First-principles data

Task: estimate the HSE06 ΔSCF on r²SCAN+rVV10 geometries result for a surface Al atom (bonded to 3 O, and to F of the adsorbate; 0.4 Å above the adsorbate-free surface's top heavy atom) beside intact adsorbed SiF2 on bare α-Al2O3(0001) (coverage 0.73 per nm²) (remark: its lab check passed, but had no case like this; partly dissociated, with a bond stretched by over 18%; at best metastable, as a reacted form is lower).
Answer: ΔE_B(Al 2p3/2) relative to the substrate line 0.78 eV

Task: estimate the HSE06 ΔSCF on r²SCAN+rVV10 geometries result for a surface Al atom (bonded to 3 N, and to N of the adsorbate; 0.1 Å above the adsorbate-free surface's top heavy atom) beside intact adsorbed SiH3(NMe2) on bare AlN(10-10) surface (coverage 1.08 per nm²) (remark: its lab check passed, but had no case like this; at best metastable, as a reacted form is lower).
Answer: ΔE_B(Al 2p3/2) relative to the substrate line 0.43 eV